{"compound": "Na5Co2Al3O10 (sodium cobalt aluminum oxide)", "space_group": "C2/m", "method": "HSE06", "theoretical min. direct gap [eV]": 4.67}